Calculated properties

monoclinic GeSe$_4$Sn in C2/m | PBE+D3(BJ) | length of lattice vector a: 13.45 angstrom | unit cell dimension b: 3.734 angstrom | c-axis length: 6.463 angstrom | mass density: 5.884 g/cm3 | average nearest-neighbour interatomic distance: 2.610 angstrom | β angle of the conventional unit cell: 118.1 °
ZnSe2O5 in Pbcn | r2SCAN+D4 | formation energy from the elements: -1.1 eV/atom; vs expt.: formation enthalpy -888.3 kJ/mol (single crystal, 298.15 K, solution calorimetry)